Simulation summary

Interstitial H in Ca3YNi6 (P2/m) was studied in r2SCAN, where its binding energy of a single interstitial H atom equals 0.48 eV, its volume change on inserting one H atom equals 4.9 Å^3 and its net cell magnetic moment change ΔM for one added H atom equals 0.00 μ_B.
an As1 Cl1 F4(110) slab (#44) (against: InP) was studied in HSE06, with the vacuum from r²SCAN+rVV10, where its IP (HSE06) equals 10.17 eV and its HSE06 electron affinity equals 4.49 eV.
Sr2TeI2 (P-3m1) was studied in rev-vdW-DF2, where its calculated density equals 4.43 g cm⁻³.
Within HSE06 defect energies in mass action, MoTe2–MoSe2 alloy (15% MoSe2) doped with Nb to 10^19.4 cm⁻³ and grown at 675 °C at anion share 0.1 (remark: in holes, at the solubility limit) is found to have a log10 of the maximum achievable doping in cm⁻³ of 20.71.
Mg1 Ni4 Y4 (#71) was studied in r2SCAN, where its formation enthalpy equals -0.35 eV per atom.
Within r2SCAN, Mg1 Mo1 O3 (#12) is found to have a calculated density of 5.26 g cm⁻³, a decomposition energy (negative if stable) of 149 meV per atom, an E_coh per atom of 5.48 eV per atom and a density of states at the Fermi energy of 0.08 per eV per atom.
Within RPBE, the (0001) surface of LaNi3 (R-3m) is found to have an E_ads(N) from RPBE of -0.87 eV.
Within RPBE, a C15 ScAl2(111) slab (#227) (remark: on the Sc side of (111), nearest to Al and Sc) is found to have a DFT-RPBE energy of side-by-side CH4 dissociation products of 0.43 eV.
In the lab, FeGe2 (I4/mcm) shows a density of 7.7 g/cm³ (tetragonal). CuAl2-type FeGe2 was studied in r2SCAN, where its calculated density equals 7.77 g cm⁻³, its decomposition energy (negative if stable) equals 130 meV per atom, its E_coh per atom equals 4.05 eV per atom and its density of states at the Fermi energy equals 0.15 per eV per atom.
Within r²SCAN+rVV10, C2 La2 Te1 (#15) is found to have a V/N of 23.7 A^3/atom.
I1 Sn1 Y1 (#129) was studied in r²SCAN+rVV10, where its V/N equals 29.2 A^3/atom.
Within r²SCAN+rVV10, Pd1 Pt1 Zr1 (#107) is found to have a calculated density of 12.66 g cm⁻³, a decomposition energy (negative if stable) of 69 meV per atom, an E_coh per atom of 6.44 eV per atom and a density of states at the Fermi energy of 0.51 per eV per atom.